Simulation summary

We ran PET-MAD-S 1.6 (machine-learned potential) on AgSn2Te3 (Immm, No. 71) and found that its atomic volume is 29.6 Å³/atom.
We ran hybrid DFT (HSE06) on CaZn3Se3Te (R3m, No. 160) and found that its atomic volume is 27.5 Å³/atom.
When LaNiSi2 (R3m, No. 160) is calculated with hybrid DFT (HSE06), the atomic volume is 18.6 Å³/atom.
When LiCu3TiTe4 (P-43m) (+4.5% biaxial strain in the (111) plane) is calculated with rev-vdW-DF2, the atomic volume is 25.9 Å³/atom.
We ran DFT (PBEsol) on B2 FeSi (at 12 GPa) and found that its atomic volume is 9.8 Å³/atom.
We ran PET-OMat-S (machine-learned potential) on Cd3BeS2Se2 (R3m) and found that its atomic volume is 24.8 Å³/atom.
When Ta6TeS3 (Amm2, No. 38) is calculated with vdW-DF3-opt2, the atomic volume is 19.0 Å³/atom.
We ran DFT (PBEsol) on Ta4Nb5 (P-3m1) and found that its atomic volume is 17.6 Å³/atom.